Computed values

Formula & Space group & System & Functional & Remark & Result \\
\hline
clean (110) facet of Mo & - & MoCl5 adsorbed on a full inhibitor layer of HCOOH (bound by HCOOH → CHO2* + ½ H2; 7.2 per nm²), 1.54 nm² cell, gas at 10 Pa & transition-state theory on r2SCAN+rVV10 & not checked against measurements; each molecule is taken to wait as the bound ion; the adsorbed precursor is ionized, so this holds only at about one per cell; with estimated vibrations & log10 of the equilibrium fractional coverage by the intact molecule, ignoring reactions (400 °C) -0.6 \\
one Cl atom replacing one O atom in amorphous In-Ga oxide (In:Ga atomic ratio 2:1) & - & - & DD-PBE0 & a learned potential made the glass; not checked against measurements; only 4 of 8 sites gave a value; the sites that gave a value needn't be typical & standard deviation over sites of the reaction energy of filling the O vacancy (from ½Cl2, charge 0 when empty and +1 when filled, Fermi level at the conduction band minimum) 0.65 eV; standard deviation over sites of the reaction energy of filling the O vacancy (from ½Cl2, charge +2 when empty and +1 when filled, Fermi level at the conduction band minimum) 0.23 eV \\
low-density non-crystalline InGaZnO4 (mass density 5.24 g/cm³) & - & O atom (bonded to 1 Ga and 2 Zn; 2.94 Å from the defect) at an O vacancy holding one H (charge +1; as H on metal; the missing O was bonded to 2 Ga and 1 Zn; nearest metals Ga at 1.8 Å, Ga at 1.9 Å, Zn at 2.6 Å, Zn at 3.0 Å and Zn at 3.2 Å) & r2SCAN meta-GGA & such values missed their lab check; a learned potential made the glass & quadrupole coupling C_Q of ¹⁷O 3.50 MHz; field-gradient asymmetry η 0.18 \\
Mg in place of Al at the 180° domain wall on (21-30) in wurtzite AlN & - & an IDB* with a kink every 2½ cells, whose step moves those kinks, charge -1, one defect per 82 Å² of wall & r2SCAN on r2SCAN+rVV10 geometries & not checked against measurements & barrier for the same area of wall without the defect 1.027 eV \\
alpha-quartz SiO2 & P3221 & nearest-neighbor C_{O}–Mg_{Si} pair, charge 0, C1 symmetry, atom: the defect's C, with 1 O and 1 Si as neighbours & r2SCAN meta-GGA & the ground state's spin is unsure & single-atom (Einstein) wavenumber (stiffest axis, with all other atoms held) 1067 cm-1; single-atom (Einstein) wavenumber (middle axis, with all other atoms held) 419 cm-1; single-atom (Einstein) wavenumber (softest axis, with all other atoms held) 281 cm-1 \\
electron-induced fragmentation of gas-phase VBr into Br⁺, a neutral vanadium atom and 2 outgoing electrons & - & - & r2SCAN-D4//ωB97X-D3(BJ) & not checked against measurements; includes a large, rough spin-orbit shift; a ground state's spin is unsure & thermochemical threshold energy at 0 K 16.16 eV \\
amorphous Al2O3 with 7.2 OH per nm² & - & Si atom (in Cl2HSi; bonded to H and 2 Cl, and to O of the surface) of reacted SiHCl3 (split into Cl2H2OSi (with OH from the slab, with no bond to the surface) and Cl (on Al)), coverage 0.90 per nm² & PBEsol ΔSCF on r2SCAN+rVV10 geometries & not checked against measurements; one small patch, and a learned potential made the glass; the surface is metastable, as it has a lower form; other products may be lower & core-level Si 2p3/2 binding-energy shift (relative to Si bonded to H and 3 Cl in gaseous SiHCl3) -1.60 eV \\
hcp Ru & P63/mmc & Nb migration by the vacancy mechanism, path: the lowest for long-range travel, on Ru's site, paired with a vacancy of Ru & r2SCAN meta-GGA & a rival form or path lies close; the same calculation in PBEsol missed its lab check & migration volume (positive if pressure raises the barrier) 3.0 Å³; slope of the migration barrier with tensile biaxial strain in the (001) plane -80 meV/%; slope of the migration barrier with tensile strain under uniaxial stress along [100] (minimum over orientations) -67 meV/%; slope of the migration barrier with tensile strain under uniaxial stress along [100] (maximum over orientations) 25 meV/% \\
MgO & Fm-3m & Au on Mg's site, charge +1, 2 unpaired electrons, no free-carrier scattering & r2SCAN + T-matrix and Boltzmann transport & this method missed its lab check on dopants that give free carriers; the defect's scattering is probably a little low; leaves out scattering by the defect's spin or reorientation & lattice thermal conductivity at 300 K (1e17 defects/cm³) 53.7 W/(m K); lattice thermal conductivity at 300 K (1e18 defects/cm³) 53.3 W/(m K); lattice thermal conductivity at 300 K (1e19 defects/cm³) 50.2 W/(m K); lattice thermal conductivity at 300 K (1e20 defects/cm³) 37.1 W/(m K); lattice thermal conductivity at 300 K (1e21 defects/cm³) 14.6 W/(m K) \\
third intermediate in the aqueous cleavage of the Si-N bond of Si(NHSiH3)2(NH2)-NH2 (a cluster model of silicon nitride) by acid hydrolysis with H3O⁺ & - & 3 further explicit waters, etchant at 1 mol/L, associative path; at this point: adduct & ωB97M-V/SMD//B3LYP-D4 & - & Si-N Wiberg bond order (bond to the leaving group) 0.44; intrinsic atomic orbital charge on the central Si 1.74 e; intrinsic atomic orbital charge on the leaving N -0.76 e; Si-O Wiberg bond order (new bond) 0.73 \\
gaseous VO2F & - & name: fluorodioxovanadium & B2GP-PLYP-D3(BJ)//ωB97X-D3(BJ) & not checked against measurements; the double hybrid and the other functionals disagree & anion vertical detachment energy 2.22 eV \\
gas-phase dissociative electron attachment e⁻ + As(vinyl)3 → As(vinyl)2⁻ + C2H3 & - & - & CCSD(T)//ωB97X-D3(BJ) & not checked against measurements & thermochemical threshold energy at 0 K 1.57 eV \\
free-standing (111) slab of polar orthorhombic (Pca21) ZrO2 with 3 cation layers & - & polar axis c, with 4 H2O taken up on each face per 46 Å² cell & LDA on r2SCAN+rVV10 geometries & not checked against measurements; some molecules are loosely bound and turn easily; sensitive to the arrangement of H & vacuum level at the polarization's positive face minus that at its negative face -0.43 eV \\
hydroxylated monoclinic HfO2(-111), with 2.3 terminal OH and 2.3 bridging OH per nm² & - & surface Hf atom (bonded to 6 O, and to Cl of the adsorbate; 1.9 Å below the adsorbate-free surface's top heavy atom; one of 2 alike) beside intact adsorbed MoOCl4, coverage 0.76 per nm² & HSE06 ΔSCF on r2SCAN+rVV10 geometries & its lab check passed, but had no case like this; partly dissociated, with a bond stretched by over 18%; its calibration, in a metal, may not carry over; a bond of the surface opens; less sure for a transition metal in a compound & core-level Hf 4f7/2 binding energy (from the vacuum level of the adsorbate-free surface, calibrated to one measured line) 21.25 eV \\
the reaction SiClOH* → OH* + SiCl* on Mo/Si-terminated tetragonal MoSi2(110) & - & - & harmonic transition-state theory on rev-vdW-DF2 & this method missed its lab check on barriers & log10 of the forward rate constant in s⁻¹ (200 °C) 3.0; log10 of the forward rate constant in s⁻¹ (300 °C) 4.5; log10 of the forward rate constant in s⁻¹ (400 °C) 5.6; log10 of the backward rate constant in s⁻¹ (300 °C, per site at unit coverages) 6.5 \\
BMe3 adsorbed on bare C54-TiSi2(001) & - & coverage 0.64 per nm², intact & rev-vdW-DF2 & the thin slab distorts; the surface is metastable, as it has a lower form; a bond of the surface opens & shortest bond from adsorbate C to surface Ti 2.44 Å \\
diamond cubic Si & Fd-3m & Ge on Si's site next to interstitial H, net spin 0 μB at charge +1 and 1 μB at charge 0 & DD-r2SCAN & one charge is never the lowest (negative U); such values missed their lab check & relaxation energy (charge +1, from the geometry of charge 0) 0.04 eV; Huang Rhys factor (charge +1, from the geometry of charge 0) 1.4; effective phonon energy (charge +1, along the +1/0 configuration coordinate) 31 meV; relaxation energy (charge 0, from the geometry of charge +1) 0.04 eV; Huang Rhys factor (charge 0, from the geometry of charge +1) 1.3; effective phonon energy (charge 0, along the +1/0 configuration coordinate) 30 meV \\
dissociation of PH3 into PH2 and H in the gas phase & - & - & ωB97M-V//ωB97X-D3(BJ) & not checked against measurements & bond dissociation energy at 0 K 3.50 eV \\
V_O near the a-HfO2/a-InGaZnO4 interface & - & 0.7 Å into the amorphous HfO2 from interface 2, total charge 0, reaction: the O vacancy + H2 → 2 H on its cations & r2SCAN meta-GGA & one path at one site in one model; not checked against measurements & energy of the final state relative to the neutral site alone and H2 in the gas -0.16 eV \\
BN & F-43m & F on N's site, charge +2, no free-carrier scattering, 1e20 defects/cm³ & r2SCAN + T-matrix and Boltzmann transport & this method missed its lab check on dopants that give free carriers & lattice thermal conductivity at 300 K (with only the defect's mass change) 764 W/(m K) \\
polar orthorhombic (Pca21) Hf0.5Zr0.5O2 with Gd on 6.25% of the cation sites and compensating vacancies on 1.56% of the O sites & - & (111) film at +3% biaxial strain, one quasi-random Hf15Zr15Gd2O63 cell, uniform polarization reversal through the tetragonal structure & HSE06 on r2SCAN+rVV10 geometries & not checked against measurements & switching barrier 19.1 meV per formula unit \\
Ge(100)-p(2×2) (clean, buckled dimers) & - & reacted N2O (split into N2 (with no bond to the surface) and O (on Ge)), coverage 0.78 per nm² & r2SCAN on r2SCAN+rVV10 geometries & other products may be lower & shift of the vacuum level by the adsorbate (relative to the adsorbate-free surface) 0.00 eV \\
N_S in free-standing monolayer 2H-MoS2 & - & - & dielectric-dependent range-separated hybrid r2SCAN & - & highest stable charge 1 e; lowest stable charge -1 e \\
an isolated pair of neutral Sc and Zn atoms & - & lowest electronic state found, head-on collision, by centre-of-mass energy & scalar-relativistic MP2 & not checked against measurements & distance of closest approach (at 1000 eV) 0.519 Å; distance of closest approach (at 3000 eV) 0.3538 Å \\